Computed values

With rev-vdW-DF2, we obtain for the band of the symmetric Ge-H stretch of GeH3 bonded to Si (one mode per cell) at the reacting site after the step GeH4(g) → GeH3* + H* (at the two atoms of one dimer (bare Si and bare Si)) on clean Si(001)-(2×1) surface (2.4 nm² cell) (remark: the product may have lower forms) a harmonic wavenumber of 2032 cm-1.

With DFT-PBEsol, we obtain for the band of the Hf-N stretch of N bonded to two C and Hf (mixed with the skeletal bend at N bonded to two C and Hf; the lower in wavenumber of 2 such; one mode per cell) at the reacting site before the step O-H* + O-Hf(C5H5)(NMe2)2* → (O)2Hf(C5H5)(NMe2)* + HNMe2 (earlier: HfCp(NMe2)3 binds at O-H and loses NMe2 as HNMe2) on amorphous SiO2 with 4.1 OH/nm² (1.5 nm² cell) (remark: such values missed their lab check in r2SCAN+rVV10; one small patch, and a learned potential made the glass) a harmonic wavenumber of 485 cm-1.

Calculations on the C(Si)–H(i) complex in β-Si3N4 (charge -1, Cs symmetry, local vibrational mode: the 3rd highest of 4 found about its light atoms, a bend or wag of H across its bond to C) with RPBE at r2SCAN's lattice (remark: the defect has a further local mode, which wasn't calculated) yield a harmonic wavenumber of 1371 cm-1.

With DFT-r2SCAN, we obtain for the Si(Hf)–O(i) complex in monoclinic HfO2 in #14 (charge 0, at a 4-fold site of O, C1 symmetry, local vibrational mode: the 2nd highest of 2, mainly a stretch of O-Si) (remark: its lab check passed, but had no case like this; may lie within the host's longitudinal optical band) a harmonic wavenumber of 839 cm-1 and a harmonic wavenumber (³⁰Si in place of ²⁸Si at the defect's Si) of 835 cm-1.